Calculated properties

## amorphous In-Ga oxide (In:Ga = 1:1), Ga atom (with a share of the trapped electrons; neighbours O at 1.85 and 1.88 Å; H at 1.60 Å; nearest metal In at 2.57 Å; 1.27 Å from the defect) at an O vacancy with one H 2.4 Å away (charge -1; as H on metal; the missing O was bonded to 1 In and 2 Ga; the metals nearest to the vacant site are Ga at 1.3 Å, In at 1.9 Å, Ga at 2.2 Å, Ga at 3.6 Å and In at 3.6 Å)
HSE06 ΔSCF on r2SCAN geometries results
remark: not checked against measurements; a learned potential made the glass; metals trap two of the electrons, and in HSE06 such forms are almost never as stable as charge +1; without the cell's charged background, about 0.2 eV higher per unit of positive charge
ΔEB(Ga 2p) with respect to the pristine-film Ga average: -0.74 eV

## *CHCCHCHCCH2C → *CCH2CCHCHCC + *H over Ir(100)
r2SCAN+rVV10//rev-vdW-DF2 results
remark: not checked against measurements
ΔEr (each adsorbed species calculated separately): 0.19 eV

## Zn-doped SiGe (F-43m, 7.3×10²⁰ cm⁻³, 3.12% of Ge sites substituted), ordered alloy, periodic array of neutral dopants, at the undoped r2SCAN lattice, no spin-orbit coupling
HSE06 on r2SCAN geometries results
remark: not checked against measurements
doping-induced valence band edge shift (aligned at the host cores): 0.300 eV
spectral weight retained by the valence band edge: 85 %
zinc character of the valence band edge: 6.3 %
CBM shift upon doping, with host-core alignment: 0.082 eV
band-unfolding weight of the CBM state: 98 %
proportion of the CBM wavefunction residing on Zn: 0.8 %

## amorphous In-Ga-Zn oxide (In:Ga:Zn = 2:3:1), O atom (bonded to 3 Ga; 3.39 Å from the defect) at interstitial H (charge -1; as H on metal; nearest metals In at 1.7 Å, In at 3.0 Å, Ga at 3.1 Å, Ga at 3.3 Å and Ga at 3.6 Å)
LAK on r2SCAN geometries results
remark: such values missed their lab check; a learned potential made the glass; usually not the lowest form at this charge
¹⁷O quadrupole coupling C_Q (eQV_zz/h): 4.67 MHz

## Ru replacing Ti at the (113) twin boundary in C54-phase TiSi2, one solute atom per 0.72 nm², with a the shortest axis and c the longest
r2SCAN meta-GGA results
remark: not checked against measurements
segregation energy at the most stable site, relative to a substitutional site in bulk TiSi2 (negative = favorable segregation): -1.14 eV

## antipolar orthorhombic (Pbca) ZrO2 with Zn on 6.25% of the cation sites and W on 6.25% of the cation sites, stress-free, one quasi-random Zr28Zn2W2O64 cell
DFT (PBEsol) results
remark: not checked against measurements
min(apc, bpc, cpc): 5.002 Å
intermediate-length cell edge in the pseudocubic setting: 5.060 Å
pseudocubic long-axis length: 5.226 Å

## InAlP2 (P-4m2) with Ge on 12.5% of the Al sites (1.4×10²¹ cm⁻³), ordered alloy, periodic array of neutral dopants, at the undoped r2SCAN lattice, no spin-orbit coupling
HSE06 on r2SCAN geometries results
remark: not checked against measurements
proportion of the CBM wavefunction residing on Ge: 4.7 %
conduction band edge spin splitting (minority minus majority): 0.041 eV

## isolated Bi adatom at the A step of stepped Cu(111) (square microfacet)
DFT (PBEsol) results
remark: the same calculation in r2SCAN+rVV10 missed its lab check on barriers
diffusion barrier for hops on the terrace above the step: 0.043 eV
Ed for hopping along the lower side of the step edge: 0.257 eV
step-edge crossing barrier for a downward hop, referenced to the adatom at the upper edge: 0.627 eV
ΔEES for the hopping mechanism, ETS(descent) − ETS(terrace): 0.505 eV
push-out barrier for step descent, from the upper edge: 0.237 eV
additional step-edge barrier for exchange descent, taken as descent saddle energy minus terrace saddle energy: 0.115 eV

## non-crystalline In–Ga–Zn oxide with [In]:[Ga]:[Zn] = 3:2:1, O atom (bonded to 3 In and 1 Zn; 2.90 Å from the defect) at interstitial H (charge +1; as a hydroxyl; nearest metals Ga at 2.5 Å, In at 2.6 Å, In at 2.7 Å, In at 2.8 Å and In at 2.8 Å)
HSE06 on r2SCAN geometries results
remark: such values missed their lab check; a learned potential made the glass
¹⁷O quadrupole coupling C_Q (eQV_zz/h): 1.18 MHz

## reaction MoO2(acac)2* → MoO(acac)2* + O* on Mo(321), acac: acetylacetonate
harmonic transition-state theory on r2SCAN+rVV10//rev-vdW-DF2 results
remark: the same calculation in rev-vdW-DF2 missed its lab check on barriers; the barrier may be far too high, as the path may not begin at the reactant's lowest pose
log₁₀ of the forward rate constant kf (s⁻¹) at 200 °C: 5.4
log₁₀ of the forward rate constant kf (s⁻¹) at 300 °C: 6.9
log₁₀ of the forward rate constant kf (s⁻¹) at 400 °C: 7.9
log10 of the backward rate constant in site⁻¹ s⁻¹ at 300 °C and unit coverages: -6.5

## second transition-state structure for breaking the Si-O bond between SiF3 and OSiH3 in a SiO2 cluster model through acid hydrolysis by H3O⁺ in aqueous solution, 6 further explicit waters, etchant at 1 mol/L, associative path; at this point: H transfer
B3LYP-D4/C-PCM results
internuclear distance of the scissile Si–O bond to the leaving group: 1.640 Å
magnitude of the imaginary wavenumber: 268 cm⁻¹

## amorphous In-Zn mixed oxide with a molar In-to-Zn ratio of 2:1, H atom (of a hydroxyl; nearest O at 0.969 and 2.12 Å; its O has Zn at 2.05 Å (which has 5 O), In at 2.20 Å (6 O)) at interstitial H (charge +1; as a hydroxyl; nearest metals Zn at 2.4 Å, In at 2.6 Å, In at 2.8 Å, In at 2.8 Å and In at 3.4 Å)
HSE06 on r2SCAN geometries results
remark: such values missed their lab check, which had only other elements; a learned potential made the glass; includes a lasting rearrangement of the glass
C_Q(²H): 0.295 MHz
electric field gradient asymmetry parameter: 0.02

## the aqueous cleavage of the Si-C bond of SiF3-CH2SiH3 (a cluster model of SiC or SiCO) by NH2O⁻, 3 further explicit waters, etchant at 1 mol/L, associative path
DLPNO-CCSD(T)/CBS//B3LYP-D4 plus ωB97M-V/SMD solvation results
remark: this method missed its lab check
relative Gibbs energy of TS4 (hydrogen transfer, 25 °C, separated reactants taken as zero): 76.0 kJ mol⁻¹
free energy of the adduct INT4 relative to the isolated reactants at 25 °C: -19.3 kJ mol⁻¹
Gibbs energy of the fifth transition state relative to the separated reactants (Si-C breaks and H transfer, 25 °C): 56.8 kJ/mol
ΔG of the product complex vs. separated reactants (25 °C): -138.4 kJ mol⁻¹

## hydroxylated α-Al2O3(0001) surface with 15.3 bridging OH groups per nm², C atom (in C4H10O2Si; bonded to 3 H and C; one of 2 alike) of the adsorbed product of the step O-H* + O-Si(OEt)3* → (O)2Si(OEt)2* + EtOH (earlier: Si(OEt)4 binds at O-H and loses OEt as EtOH), coverage 0.73 per nm²
PBEsol ΔSCF on r2SCAN+rVV10 geometries results
remark: its lab check passed, but had no case like this; the product may have lower forms
C 1s binding energy (referenced to the vacuum level of the adsorbate-free surface, calibrated to one measured line): 289.41 eV

## AlH3(N(CH3)3)(a) → AlH3(a) + N(CH3)3(a) over Rh (111) at a F precoverage of 9.9 per nm², 1.01 nm² cell
RPBE//rev-vdW-DF2 results
remark: the clean surface was searched harder than the layer
ΔETS relative to the clean surface (gas-phase reference for both): 1.53 eV

## protolytic elimination of HCl from RuCl3F + HF to form RuCl2F2 in the gas phase
PW6B95-D3(BJ)//ωB97X-D3(BJ) results
remark: the same calculation in ωB97M-V missed its lab check on activation energies; the saddle lies below the separated products; a ground state's spin is unsure; spin-contaminated
activation enthalpy ΔH‡ at 298 K for the singlet pathway from isolated reactants: 51.5 kJ mol⁻¹

## niobium disilicide in P6222, freestanding NW (wire axis ∥ [2-1-10], D = 0.59 nm), 9 atoms per repeat, as Nb3Si6
r2SCAN meta-GGA results
remark: not checked against measurements; partly reconstructed from the ideal cut; magnetic here, unlike the bulk, perhaps spuriously
excess energy with respect to bulk at 0 K: 1.286 eV atom⁻¹
excess energy normalized by the nominal surface area at 0 K: 2.08 J/m^2

## monoclinic hafnium oxide in P21/c, complex of a Ta substitutional on Hf and H in an interstitial position, charge -1, spin 1/2, about C1 symmetry, nucleus: Ta with 1 H at 1.79 Å and 7 O at 2.07 to 2.31 Å, part of the defect and with the most spin
DD-PBE0 on HSE06 geometries results
integrated spin magnetization in the atom's Voronoi volume: 0.698 electrons

## gas-phase pre-insertion complex of MoOCl4 and GeH2 leading to MoO(GeH2Cl)Cl3, singlet
r2SCAN-D4//ωB97X-D3(BJ) results
remark: not checked against measurements
ΔH_298 with respect to the isolated reactants: -95.5 kJ mol⁻¹

## HZO in Pc, complex of a Ta substitutional on Hf and a native O interstitial, polar orthorhombic phase, Hf and Zr in alternate (001) planes, charge -2, spin 1/2, about C1 symmetry, nucleus: Hf with 8 O at 2.10 to 2.59 Å, 3.32 Å from the atom with the most spin
DD-PBE0 on HSE06 geometries results
integrated spin magnetization in the atom's Voronoi volume: 0.025 electrons

## SiI3 transfer from adsorbed cyclo[CH(SiI3)CHCHCHCH] to the Si-terminated (10-11) surface of hexagonal MoSi2 to leave adsorbed Cp
r2SCAN+rVV10//rev-vdW-DF2 results
remark: not checked against measurements; the surface itself rearranges; an adsorbate has partly split
ΔEr (each adsorbed species calculated separately): -0.39 eV

## amorphous GeSe2, one HCl molecule, at one cell's lowest site, centred 3.35 Å from the nearest atom of the undisturbed glass, closest contact H to Se 2.35 Å, at rest
r2SCAN+rVV10 results
remark: a learned potential made the glass
atoms-in-molecules (AIM) net molecular charge: -0.06 e
separation of the bonded atoms in the molecule: 1.307 Å
Δr_max of the host atoms: 0.17 Å
glass strain energy: 0.05 eV

## silicon carbodiimide nitride in Aea2, Pd substitutional on Si
DD-RSH-CAM results
r_min(Pd–N), charge state q = +2: 1.94 Å
off-center displacement of Pd (charge state +2): 0.48 Å
r_min(Pd–N), charge state q = +1: 1.93 Å
off-center displacement of Pd (charge state +1): 0.37 Å
r_min(Pd–N), charge state q = 0: 1.94 Å
off-center displacement of Pd (charge state 0): 0.36 Å

## reaction Ru(cymene)(tmm)* + O* → Ru(CH2C(CH)CH2)(cymene)* + OH* on Ru(0001) precovered with 5.0 O per nm², 1.59 nm² cell, cymene: p-cymene, tmm: trimethylenemethane
RPBE//rev-vdW-DF2 results
ETS − EIS, with the reactants adsorbed separately as the initial state: 0.20 eV

## Si–Si bond scission by NH2O⁻ in water for the silicon model cluster Si(SiH3)3–SiH3, 3 further explicit waters, etchant at 1 mol/L, associative path
ωB97M-V/SMD//B3LYP-D4 results
remark: this method missed its lab check
ΔG of the product complex vs. separated reactants (25 °C): -41.4 kJ mol⁻¹

## cubic gallium arsenide, complex of a Sn substitutional on Ga and an As vacancy defect, charge 0, atom: Ga with 3 As at 2.48 to 2.70 Å and 1 Ga at 2.78 Å, 2.0 Å from the defect
r2SCAN ΔSCF results
remark: such values missed their lab check, which had only other elements; one k-point can split like atoms by about 0.3 eV
Ga 2p core-level shift relative to the perfect crystal: -0.25 eV
initial-state contribution to the Ga 2p core-level shift relative to the perfect crystal: -0.10 eV
final-state term of the Ga 2p CLS (referenced to the defect-free bulk): -0.15 eV

## amorphous In-Ga mixed oxide with a molar In-to-Ga ratio of 1:2, 12 O atoms (those within 4 Å of the defect) at an O vacancy (charge +2; the missing O was bonded to 1 In and 2 Ga; nearest metals Ga at 2.4 Å, In at 2.5 Å, Ga at 2.5 Å, In at 3.1 Å and Ga at 3.6 Å)
r2SCAN meta-GGA results
remark: not checked against measurements; a learned potential made the glass; includes a lasting rearrangement of the glass; without the cell's charged background, about 0.2 eV higher per unit of positive charge
average initial-state O 1s BE shift vs. the same atoms in the defect-free cell: 0.03 eV

## W-site Sn in amorphous Ni55W45, mean over sites
r2SCAN meta-GGA results
remark: this method missed its lab check; a learned potential made the glass; only 1 site gave a value; sites were chosen for an easy hop of the host's atom
excess activation energy of vacancy-mediated hopping over W's own (hop barrier difference less vacancy binding): -1.44 eV

## pristine hexagonal La2O3(0001), surface O atom (bonded to 3 La, and to C of the adsorbate; 0.4 Å above the adsorbate-free surface's top heavy atom) beside intact adsorbed acetylacetone (enol), coverage 0.83 per nm²
r2SCAN ΔSCF on r2SCAN+rVV10 geometries results
remark: its lab check passed, but had no case like this; the substrate's O line converged slowly; at best metastable, as a reacted form is lower
initial-state part of BE(O 1s) − BE(substrate O 1s): 1.27 eV

## α-cristobalite SiO2(101) with 4.9 single silanols per nm², reaction O-H* + Ti(OtBu)4 → O-Ti(OtBu)3* + tBuOH (first ligand exchange), 1.63 nm² cell
r2SCAN+rVV10 results
zero-point vibrational energy (ZPVE) correction to the barrier from the adsorbed state: -0.09 eV
ΔE_ZPE of the TS, referenced to infinitely separated reactants: -0.09 eV
zero-point vibrational energy (ZPVE) correction to the adsorption energy prior to reaction: 0.00 eV
vibrational zero-point energy of the separated products relative to the separated reactants: 0.02 eV

## a shorted capacitor of polar (Pca21) HfO2 (001) between Mo(110) electrodes, 8 cation planes thick, bcc Mo strained to fit the film, abrupt single-domain model, polarization counted from cubic fluorite, with 1/2 N added for each outermost cation at its top interface, polarized away from the top interface
PBEsol on r2SCAN+rVV10 geometries results
remark: the same calculation in HSE06 missed its lab check
electron Schottky barrier height with polarization pointing away from the interface: 1.65 eV
electron SBH at the interface on the head side of the polarization vector: 2.07 eV
hole SBH at the interface on the tail side of the polarization vector: 2.75 eV
EF − EV at the interface that the polarisation points towards: 2.33 eV

## Zn-Te bond oxidation in an aqueous medium with Br2 as the oxidizing agent (ZnTe represented by a Zn(OH)(H2O)2-TeH cluster), 3 further explicit waters, etchant at 1 mol/L, multistep oxidation
ωB97M-V/SMD//B3LYP-D4 results
remark: this method missed its lab check; includes the metal's uptake of water; the metal may hold too few waters
Gibbs energy change ΔG for forming the prereaction complex from the separated reactants at 25 °C: 11.6 kJ mol⁻¹
activation free energy from the separated reactants to the first transition state (Te–Br bond formation) at 25 °C: 15.1 kJ mol⁻¹
free energy of the first intermediate with respect to the isolated reactants, bond intact and no new non-aqua group on the metal, 25 °C: -79.8 kJ mol⁻¹
relative Gibbs free energy of intermediate 2 vs. separated reactants, target bond still intact, no new ligand other than water on the metal after oxidant cleavage, at 25 °C: -114.5 kJ mol⁻¹
Gibbs energy of the third intermediate relative to the separated reactants (with the bond whole and no new group other than water on the metal after the oxidant has split, 25 °C): -159.2 kJ/mol